Simulation summary

Crystal & Space group & Case & observed & Theory & Result \\
\hline
Hf$_3$NbS$_8$ & #164 & S-site As (site 3 of 4), substituted fraction x = 1/24 & - & r²SCAN+D3(BJ) & unit cell dimension a 3.567 Å; cell length c 23.46 Å; mean dopant-site bond length (CN = 3) 2.649 Å; change in cell volume per atom -0.219 % \\
Y$_3$SnTe$_2$ & #15 & Te-site Se (site 2 of 2), substituted fraction x = 1/12 & - & r2SCAN meta-GGA & unit cell dimension a 7.590 Å; cell parameter along the b axis 13.10 Å; cell length c 7.574 Å; mean dopant-site bond length (CN = 6) 3.023 Å; change in cell volume per atom -0.981 % \\
FrLiPo & #129 & Li-site Pt, substituted fraction x = 1/8 & - & HSE06 hybrid DFT & unit cell dimension a 5.207 Å; cell length c 8.564 Å; mean dopant-site bond length (CN = 4) 2.900 Å; change in cell volume per atom -0.954 % \\
Y$_3$Zn$_2$Ga$_4$ & #12 & Y-site Ta (site 2 of 2), substituted fraction x = 1/9 & - & r2SCAN meta-GGA & unit cell dimension a 10.44 Å; cell parameter along the b axis 4.303 Å; cell length c 8.279 Å; mean dopant-site bond length (CN = 12) 2.960 Å; change in cell volume per atom -3.663 % \\
Sr$_2$LaMn$_2$O$_7$ & #139 & - & a = 3.874 Å & r2SCAN meta-GGA & unit cell dimension a 3.861 Å; cell length c 20.03 Å \\
V$_5$RuGe$_2$ & #115 & Ru-site Cu, substituted fraction x = 1/4 & - & r2SCAN meta-GGA & unit cell dimension a 4.704 Å; cell length c 4.763 Å; mean dopant-site bond length (CN = 14) 2.758 Å; change in cell volume per atom 0.043 % \\
Nb$_3$Ir & #223 & Nb-site Li, substituted fraction x = 1/24 & - & r2SCAN meta-GGA & unit cell dimension a 5.135 Å; mean dopant-site bond length (CN = 14) 2.966 Å; change in cell volume per atom -0.902 % \\
ReO3-type TiF$_3$ & - & - & - & r2SCAN meta-GGA & unit cell dimension a 3.911 Å \\